Computed values

| formula | space group | system | experiment | theory | result |
|---|---|---|---|---|---|
| orthorhombic Sc$_{3}$GaAlN$_{5}$ | Imm2 | (010) face, thickness t = 8.8 Å | - | SevenNet-l3i5 (machine-learned potential) | surface energy σ 0.90 J/m2 |
| hexagonal CaNbB$_{4}$ | P6/mmm | (11$\bar{2}$0) face, thickness t = 4.6 Å | - | SOGGA | WF 3.59 eV |
| GaAlS3 | - | sheet | - | BLYP | ionization energy 6.51 eV |
| hexagonal PbSe | P6$_{3}$/mmc | (10$\bar{1}$0) face, thickness t = 7.3 Å | bulk PbSe (rocksalt, Fm-3m): smallest direct gap = 0.29 eV (300 K, direct) | r2SCAN+rVV10 | theoretical minimum vertical band gap 0.894 eV |
| monoclinic MgZn$_{7}$S$_{5}$Se$_{3}$ | Cm | point defect $\mathrm{Br_{S}}$ (site 3 of 5), sublattice concentration 1/10 | - | r²SCAN | theoretical largest spacing between adjacent energy levels near the Fermi level 2.261 eV; theoretical gap between the highest occupied and lowest unoccupied levels 0.000 eV |
| hexagonal Sc$_{2}$CoAl$_{3}$ | P6$_{3}$/mmc | point defect $\mathrm{Al_{Co}}^{0}$, 36-atom host supercell | - | HSE | density of states N(E) averaged over approximately E$_{F}$ ± 0.4 eV 0.426 states/eV per atom |
| rhombohedral HfPt$_{2}$S$_{6}$ | R$\bar{3}$ | ultrathin sheet, 2-layer stack | - | rVV10 | energy of cleavage 0.42 J/m2 |
| monoclinic Ga$_{7}$AlN$_{6}$P$_{2}$ | Cm | point defect $\mathrm{Si_{P}}$ (next to 1 Al and 3 Ga), sublattice concentration 1/4 | - | PET-OMat-S+D3(BJ) (machine-learned potential) | ΔE$_{sub}$ 1.86 eV |